crystal  space group  system  theory  remark  result
the aqueous cleavage of the Si-O bond of Si(OSiH3)2(CH3)-OSiH3 (a cluster model of a low-k organosilicate) by water  -  3 further explicit waters, in pure water, associative path  ωB97M-V/SMD//B3LYP-D4  this method missed its lab check  product complex (PC) electronic energy relative to infinitely separated reactants -21.7 kJ mol⁻¹
pyridine adsorbed on Si(111), with one Cl on each top Si atom  -  adsorbed without dissociation, 0.87/nm²  rev-vdW-DF2//r²SCAN+rVV10  not checked against measurements  adsorbate binding energy Eb (more negative = stronger binding) -0.28 eV
adsorbate-free Cu2O(111)  -  ordered monolayer of the phosphonic acid C6H7O3P (R-PO(OH)2 → RPO3H* + H*, R = phenyl, H* on a surface anion)  r²SCAN+rVV10 on rev-vdW-DF2 geometries  not checked against measurements; a non-stoichiometric surface may be more stable; a small difference, which magnifies errors; at one density or more, not every molecule is bonded to the surface; at one density or more, protons moved, so the layer isn't quite the equation's product; at one density or more, includes a rearrangement of the surface  reaction energy ΔEr per molecule inserted into the monolayer (from 3.23 to 4.84 molecules/nm², negative if downhill) -2.0 eV
aluminum-doped R3m InGaZnO4 with a dopant concentration of 1.4×10²¹ cm⁻³ (11.1% of the gallium sites)  -  crystalline, Ga and Zn in distinct layers, ordered neutral dopants, lattice constants fixed at pristine r2SCAN values, SOC neglected  TASK on r²SCAN geometries  not checked against measurements  dopant scattering strength for electrons 1.51 eV from the band edge at scattering vector 0.73 Å⁻¹, as rms matrix element times cell volume 41 eV Å³
gas-phase dissociation GeCl3(acac) → GeCl2(acac) + Cl  -  acac: acetylacetonato  ωB97M-V//ωB97X-D3(BJ)  not checked against measurements  ΔE_diss(0 K) 3.43 eV
In3AlAs4  No. 215  fluorine at an interstitial site (F_i), ordered structure, atoms exchanged with the bulk elements  rev-vdW-DF2 with HSE06 band edges  a lower state may be missing; not checked against measurements  defect formation energy at mid-gap -2.84 eV; defect charge state q (EF at midgap) -1 e
aqueous conversion of [Zr(C2H2O3)(OH)2(H2O)3] (distorted pentagonal bipyramidal, singlet, ligand bound by 1 alcohol O and 1 carboxyl O) to [Zr(C2H3O3)(OH)3(H2O)] (octahedral, singlet, ligand bound by 1 alcohol OH and 1 carboxyl O, protonated at coordinated alcohol O)  -  balanced by liquid water; ligand, in any protonation state: glycolate  ωB97M-V/SMD//B3LYP-D4 with no outer waters  not checked against measurements  standard Gibbs energy change (ΔG°, 25 °C) -11.1 kJ mol⁻¹
HI adsorbed on bare α-Al2O3(0001)  -  coverage 0.73 per nm², reacted: split into I (on Al) and H (on O), 1 I-H bond opened  RPBE-D3//r²SCAN+rVV10  not checked against measurements; other products may be lower  reactive chemisorption energy, gas-phase reference (negative = exothermic) -2.08 eV
electron-impact ion-pair formation from gas-phase TiH3(SH) giving rearranged TiH2(SH)⁺ and H⁻  -  -  CCSD(T)//ωB97X-D3(BJ)  not checked against measurements  thermodynamic threshold (T = 0 K) 9.00 eV
(Al, Ce)-codoped Pbcn HfO2 with 12.5% Al and 6.25% Ce on the cation sublattice and 3.12% compensating vacancies on the O sublattice  -  fully relaxed, single Hf26Al4Ce2O62 SQS  HSE06 on r²SCAN+rVV10 geometries  not checked against measurements  total energy relative to the ferroelectric orthorhombic phase (Pca21) -4.0 meV per formula unit
CH2CHCCH(ad) → CH2CHCC(ad) + H(ad) on β-Mo2N(001) (Mo/N-terminated)  -  -  rev-vdW-DF2  the program warned about an electronic state  TS C···H distance (bond cleavage) 1.63 Å; ν‡ (magnitude of the imaginary frequency, fixed slab) 709 cm-1; net Bader charge of the adsorbate at the transition state -1.53 e; E_ZPE(TS) − E_ZPE(IS) -0.11 eV
amorphous In-Ga-Zn-O (In:Ga:Zn = 1:1:2)  -  O atom (bonded to 1 In, 1 Ga and 1 Zn; 2.75 Å from the defect) at interstitial H (charge +1; as a hydroxyl; nearest metals Zn at 2.5 Å, Zn at 2.6 Å, In at 2.7 Å, In at 2.8 Å and Ga at 2.9 Å)  LAK on r²SCAN geometries  such values missed their lab check; a learned potential made the glass; includes a lasting rearrangement of the glass  ¹⁷O quadrupole coupling C_Q (eQV_zz/h) 4.69 MHz
silver–cadmium neutral-atom pair in isolation  -  lowest electronic state found, relative to the separated-atom limit  scalar-relativistic Hartree-Fock  not checked against measurements  V(r = 1.4 Å) 50.37 eV; V(r = 1.5 Å) 32.93 eV; V(r = 1.6 Å) 21.56 eV; V(r = 1.8 Å) 9.250 eV; V(r = 2 Å) 3.922 eV; V(r = 2.2 Å) 1.596 eV
H/O/TiN(111) with a full O layer on the next-layer N sites and an H:O ratio of 1:3, H sitting on O  -  reaction O-H* + HfI4 → O-HfI3* + HI, lateral cell area: 0.93 nm²  r²SCAN+rVV10  not checked against measurements  reaction energy before product desorption, relative to the separated reactants -1.05 eV; overall reaction energy, separated reactants to separated products -0.70 eV; desorption energy E_des of the gas-phase product 0.35 eV
Al3Ir  No. 194  aluminum vacancy (VAl), Al site, Wyckoff position 4f  r²SCAN + defect scattering theory  not checked against measurements; the lattice has imaginary phonons in one or more functionals; may not be converged with the cell's size; a host atom left its site as it relaxed  direction-averaged residual resistivity per atomic percent in the dilute limit 52.2 μΩ cm per at.%; a-axis residual resistivity per atomic percent in the dilute limit 47.8 μΩ cm per at.%; specific residual resistivity along the c axis (dilute limit) 61.1 μΩ cm per at.%
Ga2O3 in the amorphous phase  -  Ga atom (neighbours O at 1.84, 1.84, 1.87 and 1.89 Å; nearest metal Ga at 3.11 Å; 2.43 Å from the defect) at interstitial H (charge 0; as unbonded H; nearest metals Ga at 2.4 Å, Ga at 2.4 Å, Ga at 2.5 Å, Ga at 2.7 Å and Ga at 3.0 Å)  r2SCAN  a learned potential made the glass; this method's Ga and In couplings were 30 to 70% too small in two measured radicals; the isotropic part lacks core polarization; this form is never the stable one in HSE06  a_iso for ⁶⁹Ga -53.7 MHz; gallium-69 principal hyperfine value of least magnitude -51.2 MHz; ⁶⁹Ga hyperfine principal value (intermediate in magnitude) -54.6 MHz; largest-magnitude ⁶⁹Ga A-tensor principal component -55.4 MHz
an O vacancy with added 2 H near the interface of amorphous SiO2 on amorphous InGaZnO4  -  2.2 Å into the amorphous InGaZnO4 from interface 1  HSE06  one site in one model; the passivant doesn't stay bonded at the defect  net spin magnetic moment in charge state +3 1 μB; largest Hirshfeld atomic magnetic moment, on Ga, in charge state +3 0.34 μB
Ruddlesden-Popper Sr2TiO4 with 2 La_Sr + 2 Sc_Ti in a supercell of 4 formula units  -  lowest arrangement found, stress-free, space group Pc  r²SCAN+rVV10  not checked against measurements  average Sr bond length 2.659 Å; minimum first-shell bond length R_min of Sr 2.396 Å; effective co-ordination number of strontium 7.9; maximum displacement d_max of Sr from its ideal site 0.06 Å; average La bond length 2.526 Å; minimum first-shell bond length R_min of La 2.327 Å
the reaction cyclo[CCCH2CHCCHCHCH2]* + O* → cyclo[CCCH2CHCCCHCH2]* + OH* on Rh(211)  -  -  harmonic transition-state theory on rev-vdW-DF2  this method missed its lab check on barriers  log₁₀(k1/s⁻¹), forward step, per site with θ = 1 for each adsorbed reactant, T = 200 °C 0.8; log₁₀(k1/s⁻¹), forward step, per site with θ = 1 for each adsorbed reactant, T = 300 °C 3.0; log₁₀(k1/s⁻¹), forward step, per site with θ = 1 for each adsorbed reactant, T = 400 °C 4.5; log10 of the reverse reaction rate per site in s⁻¹ at unit coverages and 300 °C -0.8
SiH4 adsorbed on fluorinated anatase TiO2(001), with 4.7 terminal F per nm²  -  coverage 0.78 per nm², intact  rev-vdW-DF2//r²SCAN+rVV10  not checked against measurements; the real surface's reconstruction is left out  adsorbate binding energy Eb (more negative = stronger binding) -0.19 eV
amorphous InGaZnO4 (cooled at 270 K/ps)  -  O atom (bonded to 2 In, 1 Ga and 2 Zn; to 2 In, 1 Ga and 1 Zn without the defect; 3.22 Å from the defect) at interstitial H (charge -1; as H on metal; nearest metals Zn at 1.6 Å, Zn at 1.8 Å, In at 2.7 Å, Zn at 3.2 Å and Zn at 3.6 Å)  r2SCAN  such values missed their lab check; a learned potential made the glass; the structure isn't a minimum in HSE06; usually not the lowest form at this charge  ¹⁷O quadrupole coupling C_Q (eQV_zz/h) 2.63 MHz; asymmetry parameter of the nuclear quadrupole interaction 0.40
SiGe (F-43m) with In on 0.926% of the Ge sites (2.2×10²⁰ cm⁻³)  -  ordered alloy, periodic array of neutral dopants, at the undoped r2SCAN lattice, no spin-orbit coupling  r2SCAN  not checked against measurements  free-hole density normalized to the dopant density (p/N_dop) 1
reaction HCl* + O* → OH* + Cl* on Si-terminated CoSi2(111)  -  -  r²SCAN+rVV10//rev-vdW-DF2  not checked against measurements  reaction energy E_rxn, non-interacting separate adsorbates -1.58 eV
beta-Si3N4  -  zinc replacing silicon (ZnSi), charge -1, spin 1/2, about Cs symmetry, nucleus: Si with 4 N at 1.73 to 1.74 Å, 3.33 Å from the atom with the most spin, mean of 2 alike  DD-PBE0 on HSE06 geometries  -  net unpaired spin inside the atomic Voronoi polyhedron -0.001 electrons